{"compound": "ZrO₂:Ce (Pca2₁, Ce on 12.5% of cation sites)", "system": "(111) film at +2% biaxial strain, one quasi-random Zr28Ce4O64 cell, single domain, axis 1 the long one and 3 along the polarization as counted from fluorite", "method": "DFT (r2SCAN)", "remark": "not checked against measurements", "elastic stiffness constant C44 [GPa]": 72, "elastic stiffness constant C55 [GPa]": 48, "elastic stiffness constant C66 [GPa]": 83}
{"compound": "Pca2₁ Hf₀.₅Zr₀.₅O₂ with 3.12% Sr on cation sites, compensated by vacancies on 1.56% of O sites", "system": "(001) film at -3% biaxial strain, one quasi-random Zr16Hf15SrO63 cell, single domain, axis 1 the long one and 3 along the polarization as counted from fluorite", "method": "DFT-PBEsol", "remark": "not checked against measurements", "elastic stiffness constant C44 [GPa]": 87, "elastic stiffness constant C55 [GPa]": 94, "elastic stiffness constant C66 [GPa]": 135}
{"compound": "polar orthorhombic (Pca21) Hf0.5Zr0.5O2 with Sm on 12.5% of the cation sites and compensating vacancies on 3.12% of the O sites", "system": "stress-free, one quasi-random Hf14Zr14Sm4O62 cell, single domain, axis 1 the long one and 3 along the polarization as counted from fluorite", "method": "DFT-PBEsol", "remark": "not checked against measurements; the polar phase is strongly distorted", "elastic stiffness constant C44 [GPa]": 65, "elastic stiffness constant C55 [GPa]": 61, "elastic stiffness constant C66 [GPa]": 77}
{"compound": "polar orthorhombic (Pca21) Hf0.5Zr0.5O2 with Sc on 12.5% of the cation sites and Ta on 12.5% of the cation sites", "system": "stress-free, one quasi-random Hf12Zr12Sc4Ta4O64 cell, single domain, axis 1 the long one and 3 along the polarization as counted from fluorite", "method": "DFT (r2SCAN)", "remark": "not checked against measurements", "elastic stiffness constant C44 [GPa]": 89, "elastic stiffness constant C55 [GPa]": 83, "elastic stiffness constant C66 [GPa]": 125}
{"compound": "polar orthorhombic (Pca21) ZrO₂", "system": "(011) film at 0% biaxial strain, single domain, axis 1 the long one and 3 along the polarization as counted from fluorite", "method": "DFT (LDA)", "remark": "not checked against measurements", "elastic stiffness constant C44 [GPa]": 87, "elastic stiffness constant C55 [GPa]": 94, "elastic stiffness constant C66 [GPa]": 132}
{"compound": "Pca2₁ ZrO₂ with 6.25% Al on cation sites, compensated by vacancies on 1.56% of O sites", "system": "(001) film at -3% biaxial strain, one quasi-random Zr30Al2O63 cell, single domain, axis 1 the long one and 3 along the polarization as counted from fluorite", "method": "DFT-PBEsol", "remark": "not checked against measurements", "elastic stiffness constant C44 [GPa]": 70, "elastic stiffness constant C55 [GPa]": 74, "elastic stiffness constant C66 [GPa]": 119}
{"compound": "HfO₂:Sn (Pca2₁, Sn on 6.25% of cation sites)", "system": "(111) film at +2% biaxial strain, one quasi-random Hf30Sn2O64 cell, single domain, axis 1 the long one and 3 along the polarization as counted from fluorite", "method": "DFT-PBEsol", "remark": "not checked against measurements", "elastic stiffness constant C44 [GPa]": 84, "elastic stiffness constant C55 [GPa]": 62, "elastic stiffness constant C66 [GPa]": 111}
{"compound": "polar orthorhombic (Pca21) ZrO2 with Gd on 6.25% of the cation sites and compensating vacancies on 1.56% of the O sites", "system": "(001) film at -2% biaxial strain, one quasi-random Zr30Gd2O63 cell, single domain, axis 1 the long one and 3 along the polarization as counted from fluorite", "method": "r2SCAN+rVV10", "remark": "not checked against measurements", "elastic stiffness constant C44 [GPa]": 70, "elastic stiffness constant C55 [GPa]": 82, "elastic stiffness constant C66 [GPa]": 123}
{"compound": "Hf₀.₂₅Zr₀.₇₅O₂:Ge (Pca2₁, Ge on 3.12% of cation sites)", "system": "stress-free, one quasi-random Zr24Hf7GeO64 cell, single domain, axis 1 the long one and 3 along the polarization as counted from fluorite", "method": "DFT (r2SCAN)", "remark": "not checked against measurements", "elastic stiffness constant C44 [GPa]": 84, "elastic stiffness constant C55 [GPa]": 74, "elastic stiffness constant C66 [GPa]": 113}
{"compound": "Hf₀.₅Zr₀.₅O₂:Ge (Pca2₁, Ge on 6.25% of cation sites)", "system": "(001) film at +2% biaxial strain, one quasi-random Hf15Zr15Ge2O64 cell, single domain, axis 1 the long one and 3 along the polarization as counted from fluorite", "method": "DFT (LDA)", "remark": "not checked against measurements", "elastic stiffness constant C44 [GPa]": 81, "elastic stiffness constant C55 [GPa]": 51, "elastic stiffness constant C66 [GPa]": 90}
{"compound": "polar Pca2₁ HfO₂ with anion-site N at 3.12% and charge-compensating O vacancies at 1.56% of the O sites", "system": "(001) film at +2% biaxial strain, Hf32O61N2 cell, single domain, axis 1 the long one and 3 along the polarization as counted from fluorite", "method": "DFT (r2SCAN)", "remark": "not checked against measurements", "elastic stiffness constant C44 [GPa]": 86, "elastic stiffness constant C55 [GPa]": 68, "elastic stiffness constant C66 [GPa]": 103}
{"compound": "polar orthorhombic (Pca21) HfO2 with Al on 12.5% of the cation sites and compensating vacancies on 3.12% of the O sites", "system": "(111) film at -2% biaxial strain, one quasi-random Hf28Al4O62 cell, single domain, axis 1 the long one and 3 along the polarization as counted from fluorite", "method": "r2SCAN+rVV10", "remark": "not checked against measurements; a more distorted form of the stress-free polar phase is lower", "elastic stiffness constant C44 [GPa]": 80, "elastic stiffness constant C55 [GPa]": 49, "elastic stiffness constant C66 [GPa]": 105}
{"compound": "Pca2₁ HfO₂ with 3.12% Ca on cation sites, compensated by vacancies on 1.56% of O sites", "system": "(001) film at +1% biaxial strain, one quasi-random Hf31CaO63 cell, single domain, axis 1 the long one and 3 along the polarization as counted from fluorite", "method": "DFT (r2SCAN)", "remark": "not checked against measurements", "elastic stiffness constant C44 [GPa]": 88, "elastic stiffness constant C55 [GPa]": 75, "elastic stiffness constant C66 [GPa]": 113}
{"compound": "Hf₀.₅Zr₀.₅O₂:Ti (Pca2₁, Ti on 12.5% of cation sites)", "system": "(001) film at 0% biaxial strain, one quasi-random Hf14Zr14Ti4O64 cell, single domain, axis 1 the long one and 3 along the polarization as counted from fluorite", "method": "DFT-PBEsol", "remark": "not checked against measurements", "elastic stiffness constant C44 [GPa]": 80, "elastic stiffness constant C55 [GPa]": 74, "elastic stiffness constant C66 [GPa]": 117}
{"compound": "polar orthorhombic HfO₂ (space group Pca2_1) with 6.25% of the cations replaced by Al and 6.25% by Ta", "system": "(001) film at -2% biaxial strain, one quasi-random Hf28Al2Ta2O64 cell, single domain, axis 1 the long one and 3 along the polarization as counted from fluorite", "method": "r2SCAN+rVV10", "remark": "not checked against measurements", "elastic stiffness constant C44 [GPa]": 99, "elastic stiffness constant C55 [GPa]": 102, "elastic stiffness constant C66 [GPa]": 139}
{"compound": "Pca2₁ ZrO₂ with 3.12% Ca on cation sites, compensated by vacancies on 1.56% of O sites", "system": "(111) film at 0% biaxial strain, one quasi-random Zr31CaO63 cell, single domain, axis 1 the long one and 3 along the polarization as counted from fluorite", "method": "DFT (r2SCAN)", "remark": "not checked against measurements", "elastic stiffness constant C44 [GPa]": 81, "elastic stiffness constant C55 [GPa]": 75, "elastic stiffness constant C66 [GPa]": 109}
{"compound": "Pca2₁ Hf₀.₅Zr₀.₅O₂ with 6.25% Y on cation sites, compensated by vacancies on 1.56% of O sites", "system": "(111) film at -1% biaxial strain, one quasi-random Hf15Zr15Y2O63 cell, single domain, axis 1 the long one and 3 along the polarization as counted from fluorite", "method": "DFT (LDA)", "remark": "not checked against measurements", "elastic stiffness constant C44 [GPa]": 86, "elastic stiffness constant C55 [GPa]": 89, "elastic stiffness constant C66 [GPa]": 125}
{"compound": "HfO₂:Si (Pca2₁, Si on 6.25% of cation sites)", "system": "(111) film at +2% biaxial strain, one quasi-random Hf30Si2O64 cell, single domain, axis 1 the long one and 3 along the polarization as counted from fluorite", "method": "r2SCAN+rVV10", "remark": "not checked against measurements; the polar phase is strongly distorted", "elastic stiffness constant C44 [GPa]": 81, "elastic stiffness constant C55 [GPa]": 3, "elastic stiffness constant C66 [GPa]": 75}
{"compound": "polar orthorhombic (Pca21) Hf0.5Zr0.5O2 with Sr on 6.25% of the cation sites and compensating vacancies on 3.12% of the O sites", "system": "(111) film at +2% biaxial strain, one quasi-random Hf15Zr15Sr2O62 cell, single domain, axis 1 the long one and 3 along the polarization as counted from fluorite", "method": "DFT (r2SCAN)", "remark": "not checked against measurements; the polar phase is strongly distorted", "elastic stiffness constant C44 [GPa]": 70, "elastic stiffness constant C55 [GPa]": 38, "elastic stiffness constant C66 [GPa]": 51}
{"compound": "Pca2₁ ZrO₂ with 6.25% Y on cation sites, compensated by vacancies on 1.56% of O sites", "system": "(001) film at -1% biaxial strain, one quasi-random Zr30Y2O63 cell, single domain, axis 1 the long one and 3 along the polarization as counted from fluorite", "method": "DFT-PBEsol", "remark": "not checked against measurements", "elastic stiffness constant C44 [GPa]": 77, "elastic stiffness constant C55 [GPa]": 77, "elastic stiffness constant C66 [GPa]": 114}
{"compound": "Pca2₁ HfO₂ with 6.25% Sc on cation sites, compensated by vacancies on 1.56% of O sites", "system": "(001) film at 0% biaxial strain, one quasi-random Hf30Sc2O63 cell, single domain, axis 1 the long one and 3 along the polarization as counted from fluorite", "method": "DFT-PBEsol", "remark": "not checked against measurements", "elastic stiffness constant C44 [GPa]": 85, "elastic stiffness constant C55 [GPa]": 85, "elastic stiffness constant C66 [GPa]": 122}
{"compound": "polar orthorhombic ZrO₂ (space group Pca2_1) with 3.12% of the cations replaced by Ca and 6.25% by Ta", "system": "stress-free, one quasi-random Zr29Ta2CaO64 cell, single domain, axis 1 the long one and 3 along the polarization as counted from fluorite", "method": "hybrid DFT (HSE06)", "remark": "not checked against measurements", "elastic stiffness constant C44 [GPa]": 88, "elastic stiffness constant C55 [GPa]": 80, "elastic stiffness constant C66 [GPa]": 120}
{"compound": "Pca2₁ HfO₂ with 3.12% Ba on cation sites, compensated by vacancies on 1.56% of O sites", "system": "(111) film at -1% biaxial strain, one quasi-random Hf31BaO63 cell, single domain, axis 1 the long one and 3 along the polarization as counted from fluorite", "method": "DFT (LDA)", "remark": "not checked against measurements", "elastic stiffness constant C44 [GPa]": 95, "elastic stiffness constant C55 [GPa]": 99, "elastic stiffness constant C66 [GPa]": 134}
{"compound": "polar orthorhombic ZrO₂ (space group Pca2_1) with 6.25% of the cations replaced by La and 6.25% by Ta", "system": "(001) film at 0% biaxial strain, one quasi-random Zr28La2Ta2O64 cell, single domain, axis 1 the long one and 3 along the polarization as counted from fluorite", "method": "r2SCAN+rVV10", "remark": "not checked against measurements", "elastic stiffness constant C44 [GPa]": 83, "elastic stiffness constant C55 [GPa]": 80, "elastic stiffness constant C66 [GPa]": 116}